First-principles data

monoclinic lithium manganese hafnium selenide (Li2MnHf2Se6) [C2/m] by HSE06 hybrid DFT => calculated least direct gap 1.80 eV, calculated band gap with spin-orbit coupling 1.76 eV
cubic potassium barium chloride (K6BaCl8) [Fm-3m] by r2SCAN+rVV10 => nearest neighbours (Ba–Cl) 3.02 Å, nearest neighbours (K–Cl) 3.14 Å